Simulation summary

solid Hf(C8H16NO)4 (C8H16NO has SMILES CC(C)N=C([O-])C(C)(C)C), molecular crystal, space group Cc, 2 formula units per primitive cell, hypothetical packing copied from the Zr analogue / r2SCAN+rVV10//rev-vdW-DF2 (remark: the same calculation in rev-vdW-DF2 missed its lab check on differences between like compounds; melting and decomposition are ignored) / log₁₀(P_sat/Pa) at 25 °C -10.3 / log₁₀(P_sat/Pa) at 200 °C 0.1 / log₁₀(P_sat/Pa) at 250 °C 1.8 / log₁₀(P_sat/Pa) at 300 °C 3.2 / sublimation point at 1 Torr 534 K
solid Fe(C7H3N2)(C5H5) (C7H3N2 has SMILES N#CC1=CC=CC1=C=[N-]), molecular crystal, space group P21/m, 2 formula units per primitive cell / r2SCAN+rVV10//rev-vdW-DF2 (remark: the same calculation in rev-vdW-DF2 missed its lab check on differences between like compounds; melting and decomposition are ignored) / log₁₀(P_sat/Pa) at 25 °C -5.2 / log₁₀(P_sat/Pa) at 100 °C -1.0 / log₁₀(P_sat/Pa) at 150 °C 1.0 / log₁₀(P_sat/Pa) at 200 °C 2.5 / sublimation point at 1 Torr 459 K
solid Ga2(C11H23NO3)2(Me)2 (C11H23NO3 has SMILES COCCN(CC(C)(C)[O-])CC(C)(C)[O-]), molecular crystal, space group P-1, 1 formula unit per primitive cell, hypothetical packing copied from the Al analogue / PBE0-D4//rev-vdW-DF2 (remark: the same calculation in rev-vdW-DF2 missed its lab check on differences between like compounds; melting and decomposition are ignored; this method overstates metal-organics' vapor pressures, on average over tenfold) / log₁₀(P_sat/Pa) at 25 °C -6.6 / log₁₀(P_sat/Pa) at 175 °C 2.6 / log₁₀(P_sat/Pa) at 225 °C 4.4 / log₁₀(P_sat/Pa) at 275 °C 5.8 / sublimation point at 1 Torr 438 K
crystalline Fe2(CO)6(Se2), molecular crystal, space group P-1, Z = 2 in the primitive cell / rev-vdW-DF2 (remark: this method missed its lab check on differences between like compounds; melting and decomposition are ignored; this method overstates metal-organics' vapor pressures, on average over tenfold; this functional's sublimation energies depend on the pseudopotentials) / log₁₀(P_sat/Pa) at 0 °C -0.2 / log₁₀(P_sat/Pa) at 25 °C 1.2 / log₁₀(P_sat/Pa) at 50 °C 2.3 / log₁₀(P_sat/Pa) at 100 °C 4.2 / sublimation point at 1 Torr 318 K
solid Fe(C11H11ClSi) (C11H11ClSi has SMILES C[Si](Cl)(c1ccc[cH-]1)c1ccc[cH-]1), molecular crystal, space group Cc, 2 formula units per primitive cell / r2SCAN+rVV10//rev-vdW-DF2 (remark: the same calculation in rev-vdW-DF2 missed its lab check on differences between like compounds; melting and decomposition are ignored) / log₁₀(P_sat/Pa) at 25 °C -1.8 / log₁₀(P_sat/Pa) at 50 °C -0.5 / log₁₀(P_sat/Pa) at 100 °C 1.6 / log₁₀(P_sat/Pa) at 150 °C 3.1 / sublimation point at 1 Torr 390 K
solid Re(C8H7)(CO)3 (C8H7 has SMILES C1=Cc2ccc[c-]2C1), molecular crystal, space group P-1, Z = 2 in the primitive cell / PBE0-D4//rev-vdW-DF2 (remark: the same calculation in rev-vdW-DF2 missed its lab check on differences between like compounds; melting and decomposition are ignored; this method overstates metal-organics' vapor pressures, on average over tenfold; a very soft mode may overstate the entropy and pressure) / log₁₀(P_sat/Pa) at 25 °C 0.2 / log₁₀(P_sat/Pa) at 75 °C 2.6 / log₁₀(P_sat/Pa) at 125 °C 4.3 / sublimation point at 1 Torr 338 K
solid-state Er(iPr-guan)3, molecular crystal, space group P-1, Z = 2 in the primitive cell / r2SCAN-D4//rev-vdW-DF2 (remark: the same calculation in rev-vdW-DF2 missed its lab check on differences between like compounds; melting and decomposition are ignored; this method overstates metal-organics' vapor pressures, on average over tenfold) / log₁₀(P_sat/Pa) at 25 °C -4.1 / log₁₀(P_sat/Pa) at 150 °C 2.5 / log₁₀(P_sat/Pa) at 200 °C 4.2 / log₁₀(P_sat/Pa) at 250 °C 5.5 / sublimation point at 1 Torr 413 K
solid In2(C5H9O2)2(C4H9)4 (C5H9O2 has SMILES [O-]CC1CCCO1, C4H9 has SMILES [CH2-]C(C)C), hypothetical P-1 molecular crystal with the packing of its Al counterpart, primitive cell with Z = 1 / rev-vdW-DF2 (remark: this method missed its lab check on differences between like compounds; melting and decomposition are ignored; this method overstates metal-organics' vapor pressures, on average over tenfold; this functional's sublimation energies depend on the pseudopotentials) / log₁₀(P_sat/Pa) at 25 °C -8.8 / log₁₀(P_sat/Pa) at 150 °C -0.2 / log₁₀(P_sat/Pa) at 200 °C 1.9 / log₁₀(P_sat/Pa) at 250 °C 3.7 / sublimation point at 1 Torr 478 K
solid Yb2(C5H5)4(NH2)2, molecular crystal, space group I222 / PBE0-D4//rev-vdW-DF2 (remark: the same calculation in rev-vdW-DF2 missed its lab check on differences between like compounds; melting and decomposition are ignored; this method overstates metal-organics' vapor pressures, on average over tenfold) / log₁₀(P_sat/Pa) at 25 °C -6.1 / log₁₀(P_sat/Pa) at 200 °C 2.2 / log₁₀(P_sat/Pa) at 250 °C 3.5 / log₁₀(P_sat/Pa) at 300 °C 4.6 / sublimation point at 1 Torr 472 K
solid Zn(hmds)2, molecular crystal, space group P21/c, 4 formula units per primitive cell / PBE0-D4//rev-vdW-DF2 (remark: the same calculation in rev-vdW-DF2 missed its lab check on differences between like compounds; melting and decomposition are ignored; this method overstates metal-organics' vapor pressures, on average over tenfold; a very soft mode may overstate the entropy and pressure) / log₁₀(P_sat/Pa) at 25 °C 1.3
solid CB4F6O (SMILES [O+]#C[B-](B(F)F)(B(F)F)B(F)F), molecular crystal, space group P21/c, Z = 8 in the primitive cell / rev-vdW-DF2 (remark: this method missed its lab check on differences between like compounds; melting and decomposition are ignored; this functional's sublimation energies depend on the pseudopotentials) / log₁₀(P_sat/Pa) at -75 °C -1.5 / log₁₀(P_sat/Pa) at -25 °C 2.1 / log₁₀(P_sat/Pa) at 25 °C 4.4 / sublimation point at 1 Torr 249 K
Al(C5H7O2)3(cr), molecular crystal, space group P21/c, Z = 4 in the primitive cell / rev-vdW-DF2 (remark: this method missed its lab check on differences between like compounds; melting and decomposition are ignored; this method overstates metal-organics' vapor pressures, on average over tenfold; this functional's sublimation energies depend on the pseudopotentials) / log₁₀(P_sat/Pa) at 25 °C -4.1 / log₁₀(P_sat/Pa) at 75 °C -0.6 / log₁₀(P_sat/Pa) at 125 °C 1.9 / log₁₀(P_sat/Pa) at 175 °C 3.8
solid Fe(C7H8BO2)(C5H5) (C7H8BO2 has SMILES c1cc[c-](B2OCCO2)c1), molecular crystal, space group P212121, 4 formula units per primitive cell / r2SCAN-D4//rev-vdW-DF2 (remark: the same calculation in rev-vdW-DF2 missed its lab check on differences between like compounds; melting and decomposition are ignored; this method overstates metal-organics' vapor pressures, on average over tenfold) / log₁₀(P_sat/Pa) at 25 °C -0.5 / log₁₀(P_sat/Pa) at 75 °C 1.9 / log₁₀(P_sat/Pa) at 125 °C 3.8 / log₁₀(P_sat/Pa) at 175 °C 5.2 / sublimation point at 1 Torr 353 K
solid V(C11H21Si2)2 (C11H21Si2 has SMILES C[Si](C)(C)c1cc[c-]([Si](C)(C)C)c1), molecular crystal, space group C2/c, Z = 2 in the primitive cell / r2SCAN+rVV10//rev-vdW-DF2 (remark: the same calculation in rev-vdW-DF2 missed its lab check on differences between like compounds; melting and decomposition are ignored) / log₁₀(P_sat/Pa) at 25 °C -4.2 / log₁₀(P_sat/Pa) at 100 °C 0.3 / log₁₀(P_sat/Pa) at 150 °C 2.4 / log₁₀(P_sat/Pa) at 200 °C 4.1 / sublimation point at 1 Torr 416 K
solid C9H19BN2 (SMILES [BH3-]c1n(C(C)C)cc[n+]1C(C)C), molecular crystal, space group P21/c, Z = 4 in the primitive cell / rev-vdW-DF2 (remark: this method missed its lab check on differences between like compounds; melting and decomposition are ignored; a very soft mode may overstate the entropy and pressure; this functional's sublimation energies depend on the pseudopotentials) / log₁₀(P_sat/Pa) at 25 °C -1.6 / log₁₀(P_sat/Pa) at 50 °C -0.2 / log₁₀(P_sat/Pa) at 100 °C 2.2 / log₁₀(P_sat/Pa) at 150 °C 4.0 / sublimation point at 1 Torr 371 K